DFT results

According to r2SCAN-D4//ωB97X-D3(BJ), gaseous MgCl(NEtMe) (name: chloro(ethylmethylamido)magnesium) (remark: not checked against measurements) has a vertical ionization potential of 7.52 eV, an AIE of 7.26 eV, an AEA of 0.78 eV and a vertical photodetachment energy of the anion of 1.61 eV. At the r2SCAN+rVV10 level, Cd_Ge in ordered GeSe0.75S0.25 (P-1) (ordered alloy, Wyckoff position 2i with 1 S and 2 Se neighbors at an average distance of 2.53 Å) shows a Cd–S nearest-neighbour bond length for charge 0 of 2.56 angstrom and a distance of the Cd atom from the lattice site, charge 0 of 0.06 angstrom. According to rev-vdW-DF2//r2SCAN+rVV10, the etch step *InCl + HCl(g) → *InCl-Cl + H (on 1 As), where Cl is shared with In (HCl splitting its H-Cl bond; once the site has reacted with 1 HCl) on bare (110)-oriented InAs substrate (1.57 nm² surface cell) (remark: not checked against measurements) has an E_ads of the reactant (negative if bound) of -0.68 eV and a product energy relative to the separated reactants of -0.42 eV. At the r2SCAN ΔSCF level, Al on Si's site next to interstitial Ni in diamond cubic Si (Fd-3m) (charge -1, atom: Ni with 5 Si at 2.28 to 2.37 Å and 1 Al at 2.39 Å, part of the defect) (remark: such values missed their lab check, which had only other elements; one k-point can split like atoms by about 0.3 eV) shows a Ni 2p XPS chemical shift vs. interstitial Ni (q = 0) of -0.50 eV, an initial-state component of the Ni 2p XPS chemical shift, referenced to the nickel interstitial in the 0 charge state of -0.46 eV and a Ni 2p XPS shift due to final-state effects (referenced to interstitial nickel in the 0 charge state) of -0.04 eV. According to r2SCAN+rVV10, a zero-bias MIM junction of FE HfO2(001) (Pca2_1) with W(110) on both sides (8 cation planes thick, bcc W strained to fit the film, abrupt single-domain model, polarization counted from cubic fluorite, with 1 O added for each outermost cation at its top interface, polarized away from the top interface, planes counted from the interface that the polarization points away from) (remark: not checked against measurements) has a local density of states at the Fermi energy in cation plane 7 of 0.0090 per eV per cation and a local density of states at the Fermi energy in cation plane 8 of 0.25 per eV per cation. According to r2SCAN on HSE06 geometries, Ge on Al's site next to Zn on Al's site in wurtzite AlN (P63mc) (charge -1, spin 1/2, about C1 symmetry, nucleus: Ge with 4 N at 1.90 to 2.00 Å, part of the defect and with the most spin) (remark: this charge is never the stable one) has a ⁷³Ge quadrupolar coupling constant of 39.4 MHz and an atomic spin population (Voronoi partitioning) of 0.273 electrons. At the harmonic transition-state theory on rev-vdW-DF2 level, the reaction Ti(cyclo[CCHCHCHCH])(CH3)2(Cp)* → Ti(CH3)2(Cp)* + cyclo[CCHCHCHCH]* on Si/Ti-terminated Ti5Si3(0001) (remark: this method missed its lab check on barriers; the program warned about an electronic state) shows a log₁₀(k_−1/s⁻¹), reverse step, per site with θ = 1 for each reacting adsorbate, T = 300 °C of -15.5. At the r2SCAN level, the As-H pair (As on Si's site and interstitial H) in NiSi (Pnma) (MnP type structure, 96-site supercell, 2.20 Å apart, sharing 3 host neighbours, H beside 3 Ni and 1 Si) shows a change in relaxation volume upon pair formation of -0.2 Å3, a greatest distance moved by a host atom of 0.10 angstrom, a Bader charge on As of -0.10 e, a closest As-Ni contact of 2.31 angstrom, a distance of the arsenic atom from its nominal lattice position of 0.14 angstrom and a Bader charge on H of -0.18 e.